Formula & System & Functional & Remark & Result \\
\hline
sapphire (alumina) & cobalt replacing aluminum (Co_Al), μ_tot(q = +1) = 1 μB, μ_tot(q = 0) = 0 μB & HISS + one-dimensional multiphonon theory with HSE06 coupling & such values missed their lab check badly, and real capture can be far faster & direct multiphonon capture cross-section at 300 K (hole capture at charge 0) 9.6e-16 cm² \\
monoclinic hafnium oxide & lanthanum replacing hafnium neighboring zirconium replacing hafnium (La_Hf–Zr_Hf), μ_tot(q = 0) = 1 μB, μ_tot(q = -1) = 0 μB & HISS + one-dimensional multiphonon theory with HSE06 coupling & the host also self-traps holes; near or past the s-wave limit, so it only shows fast capture; such values missed their lab check badly, and real capture can be far faster & direct multiphonon capture cross-section at 300 K (hole capture at charge -1) 1.3e-13 cm² \\
c-indium oxide & molybdenum replacing indium neighboring an indium vacancy defect (Mo_In–v_In), In sites with 6 O ligands, mean bond length 2.19 Å, and 6 O ligands, mean bond length 2.19 Å, net spin moment 0 μB when the charge is +2 and 1 μB when it is +1, metastable geometry at charge +1 & HISS + one-dimensional multiphonon theory with HSE06 coupling & one charge is never the lowest (negative U); other routes probably dominate; such values missed their lab check badly, and real capture can be far faster & direct multiphonon capture cross-section at 300 K (electron capture at charge +2) 1.1e-16 cm² \\